Compound & Space group & System & Functional & Result & experiment \\
\hline
L21 Co$_{2}$FeGe & - & j: 0.4, double counting: fixed, bands: pbesol, kelvin: 600 & PBEsol+DMFT at 600 K with J = 0.4 eV and a fixed double counting, paramagnetic & DMFT-calculated electronic gap of the paramagnet 0.0 eV; largest dynamically screened local magnetic moment along a single axis in the paramagnetic phase (DMFT) 1.99 Bohr magnetons; max. local √⟨m_z²⟩ (DMFT) 2.33 Bohr magnetons & - \\
Ta$_{3}$Fe$_{8}$Ga & P3m1 & - & PBEsol+DMFT at 600 K with a fixed double counting, paramagnetic & DMFT-calculated electronic gap of the paramagnet 0.0 eV; DMFT mass enhancement 2.00; γ$_{DMFT}$ per f.u. 96.8 mJ/(mol K²); max. local √⟨m_z²⟩ (DMFT) 1.99 Bohr magnetons; largest dynamically screened local magnetic moment along a single axis in the paramagnetic phase (DMFT) 0.90 Bohr magnetons & - \\
Ti3VC4 & Pm-3m & - & PBEsol+DMFT at 600 K with a fixed double counting, paramagnetic & DMFT-calculated electronic gap of the paramagnet 0.0 eV; DMFT mass enhancement 1.10; γ$_{DMFT}$ per f.u. 6.3 mJ/(mol K²); DMFT instantaneous local magnetic moment 1.713 Bohr magnetons; DMFT persistent local moment 0.10 Bohr magnetons & - \\
Ti$_{3}$Tl & I4/mmm & - & PBEsol+DMFT at 600 K with a fixed double counting, paramagnetic & DMFT-calculated electronic gap of the paramagnet 0.0 eV; DMFT mass enhancement 1.30; γ$_{DMFT}$ per f.u. 9.3 mJ/(mol K²); max. local √⟨m_z²⟩ (DMFT) 1.69 Bohr magnetons; largest dynamically screened local magnetic moment along a single axis in the paramagnetic phase (DMFT) 0.26 Bohr magnetons & - \\
VTeS & C2/m & - & r2SCAN+DMFT at 600 K with a fixed double counting, paramagnetic & DMFT-calculated electronic gap of the paramagnet 0.0 eV; max. local √⟨m_z²⟩ (DMFT) 1.94 Bohr magnetons; largest dynamically screened local magnetic moment along a single axis in the paramagnetic phase (DMFT) 0.72 Bohr magnetons & - \\
LuMnSi & Pnma & - & PBEsol+DMFT at 600 K with a fixed double counting, paramagnetic & DMFT-calculated electronic gap of the paramagnet 0.0 eV; max. local √⟨m_z²⟩ (DMFT) 3.26 Bohr magnetons; largest dynamically screened local magnetic moment along a single axis in the paramagnetic phase (DMFT) 2.96 Bohr magnetons & - \\
Sc$_{6}$Co$_{2}$Sn & Immm & - & PBEsol+DMFT at 600 K with a fixed double counting, paramagnetic & DMFT-calculated electronic gap of the paramagnet 0.0 eV; DMFT mass enhancement 1.05; γ$_{DMFT}$ per f.u. 13.1 mJ/(mol K²); DMFT instantaneous local magnetic moment 1.405 Bohr magnetons; DMFT persistent local moment 0.09 Bohr magnetons & - \\
LaMn2GeN & Cmcm & - & r2SCAN+DMFT at 600 K with a fixed double counting, paramagnetic & DMFT-calculated electronic gap of the paramagnet 0.0 eV; max. local √⟨m_z²⟩ (DMFT) 3.39 Bohr magnetons; largest dynamically screened local magnetic moment along a single axis in the paramagnetic phase (DMFT) 3.09 Bohr magnetons & - \\
MnIrO4 & I41md & double counting: following, kelvin: 600 & r2SCAN+DMFT at 600 K, paramagnetic & DMFT-calculated electronic gap of the paramagnet 0.0 eV; largest dynamically screened local magnetic moment along a single axis in the paramagnetic phase (DMFT) 2.88 Bohr magnetons; max. local √⟨m_z²⟩ (DMFT) 3.07 Bohr magnetons & - \\
Fe9Co7 & Pm-3m & - & r2SCAN+DMFT at 600 K with a fixed double counting, paramagnetic & DMFT-calculated electronic gap of the paramagnet 0.0 eV; max. local √⟨m_z²⟩ (DMFT) 2.61 Bohr magnetons; largest dynamically screened local magnetic moment along a single axis in the paramagnetic phase (DMFT) 2.31 Bohr magnetons & - \\
Fe$_{5}$Ni$_{7}$ & C2/m & - & PBEsol+DMFT at 600 K with a fixed double counting, paramagnetic & DMFT-calculated electronic gap of the paramagnet 0.0 eV; max. local √⟨m_z²⟩ (DMFT) 2.60 Bohr magnetons; largest dynamically screened local magnetic moment along a single axis in the paramagnetic phase (DMFT) 2.30 Bohr magnetons & - \\
CaF2-type NiSi$_{2}$ & - & - & r2SCAN+DMFT at 600 K with a fixed double counting, paramagnetic & DMFT-calculated electronic gap of the paramagnet 0.0 eV; DMFT mass enhancement 1.07; γ$_{DMFT}$ per f.u. 1.9 mJ/(mol K²); max. local √⟨m_z²⟩ (DMFT) 0.95 Bohr magnetons; largest dynamically screened local magnetic moment along a single axis in the paramagnetic phase (DMFT) 0.04 Bohr magnetons & - \\
V$_{5}$GaC$_{2}$ & Immm & - & r2SCAN+DMFT at 600 K with a fixed double counting, paramagnetic & DMFT-calculated electronic gap of the paramagnet 0.0 eV; DMFT mass enhancement 1.21; γ$_{DMFT}$ per f.u. 8.0 mJ/(mol K²); max. local √⟨m_z²⟩ (DMFT) 1.77 Bohr magnetons; largest dynamically screened local magnetic moment along a single axis in the paramagnetic phase (DMFT) 0.09 Bohr magnetons & - \\
Co$_{2}$Ni$_{5}$ & C2/m & double counting: fixed, bands: pbesol, kelvin: 600 & PBEsol+DMFT at 600 K with a fixed double counting, paramagnetic & DMFT-calculated electronic gap of the paramagnet 0.0 eV; DMFT mass enhancement 2.40; γ$_{DMFT}$ per f.u. 156.6 mJ/(mol K²); largest dynamically screened local magnetic moment along a single axis in the paramagnetic phase (DMFT) 1.18 Bohr magnetons; max. local √⟨m_z²⟩ (DMFT) 1.73 Bohr magnetons & - \\
Ni$_{5}$Pd$_{2}$ & Ibam & - & PBEsol+DMFT at 600 K with a fixed double counting, paramagnetic & DMFT-calculated electronic gap of the paramagnet 0.0 eV; DMFT mass enhancement 2.40; γ$_{DMFT}$ per f.u. 177.7 mJ/(mol K²); max. local √⟨m_z²⟩ (DMFT) 1.05 Bohr magnetons; largest dynamically screened local magnetic moment along a single axis in the paramagnetic phase (DMFT) 0.45 Bohr magnetons & - \\
Fe3Ge2 & R-3m & double counting: fixed, bands: pbesol, kelvin: 600 & PBEsol+DMFT at 600 K with a fixed double counting, paramagnetic & DMFT-calculated electronic gap of the paramagnet 0.0 eV; DMFT mass enhancement 3.40; γ$_{DMFT}$ per f.u. 103.6 mJ/(mol K²); largest dynamically screened local magnetic moment along a single axis in the paramagnetic phase (DMFT) 1.40 Bohr magnetons; max. local √⟨m_z²⟩ (DMFT) 2.13 Bohr magnetons & - \\
Mn$_{2}$ZnC & P6$_{3}$/mmc & - & PBEsol+DMFT at 600 K with a fixed double counting, paramagnetic & DMFT-calculated electronic gap of the paramagnet 0.0 eV; max. local √⟨m_z²⟩ (DMFT) 2.55 Bohr magnetons; DMFT persistent local moment 1.82 Bohr magnetons & - \\
Th$_{3}$NiSi$_{2}$ & Pnma & - & PBEsol+DMFT at 600 K with a fixed double counting, paramagnetic & DMFT-calculated electronic gap of the paramagnet 0.0 eV; DMFT mass enhancement 1.03; γ$_{DMFT}$ per f.u. 11.3 mJ/(mol K²); max. local √⟨m_z²⟩ (DMFT) 1.05 Bohr magnetons; largest dynamically screened local magnetic moment along a single axis in the paramagnetic phase (DMFT) 0.04 Bohr magnetons & - \\
Bi$_{2}$NiO$_{6}$ & P4$_{2}$/mnm & double counting: following, bands: pbesol, kelvin: 600 & PBEsol+DMFT at 600 K with no U on the anions, paramagnetic & DMFT-calculated electronic gap of the paramagnet 0.0 eV; largest dynamically screened local magnetic moment along a single axis in the paramagnetic phase (DMFT) 1.67 Bohr magnetons; max. local √⟨m_z²⟩ (DMFT) 1.79 Bohr magnetons & - \\
Ti2TcCo & Fm-3m & - & r2SCAN+DMFT at 600 K with a fixed double counting, paramagnetic & DMFT-calculated electronic gap of the paramagnet 0.0 eV; DMFT mass enhancement 1.25; γ$_{DMFT}$ per f.u. 5.0 mJ/(mol K²); max. local √⟨m_z²⟩ (DMFT) 1.58 Bohr magnetons; largest dynamically screened local magnetic moment along a single axis in the paramagnetic phase (DMFT) 0.16 Bohr magnetons & - \\
LiMnGe & F$\bar{4}$3m & double counting: fixed, bands: r2scan, kelvin: 600 & r2SCAN+DMFT at 600 K with a fixed double counting, paramagnetic & DMFT-calculated electronic gap of the paramagnet 0.0 eV; largest dynamically screened local magnetic moment along a single axis in the paramagnetic phase (DMFT) 3.50 Bohr magnetons; max. local √⟨m_z²⟩ (DMFT) 3.68 Bohr magnetons & - \\
Fe$_{5}$Co$_{3}$ & Im$\bar{3}$m & - & PBEsol+DMFT at 600 K with a fixed double counting, paramagnetic & DMFT-calculated electronic gap of the paramagnet 0.0 eV; max. local √⟨m_z²⟩ (DMFT) 2.60 Bohr magnetons; largest dynamically screened local magnetic moment along a single axis in the paramagnetic phase (DMFT) 2.28 Bohr magnetons & - \\
W3Mn3C & Fd-3m & - & r2SCAN+DMFT at 600 K with a fixed double counting, paramagnetic & DMFT-calculated electronic gap of the paramagnet 0.0 eV; max. local √⟨m_z²⟩ (DMFT) 2.14 Bohr magnetons; largest dynamically screened local magnetic moment along a single axis in the paramagnetic phase (DMFT) 0.66 Bohr magnetons & - \\
AlB2-type MnB$_{2}$ & P6/mmm & - & r2SCAN+DMFT at 600 K with a fixed double counting, paramagnetic & DMFT-calculated electronic gap of the paramagnet 0.0 eV; max. local √⟨m_z²⟩ (DMFT) 2.38 Bohr magnetons; largest dynamically screened local magnetic moment along a single axis in the paramagnetic phase (DMFT) 1.64 Bohr magnetons & band gap 0 eV (a metal, no gap) \\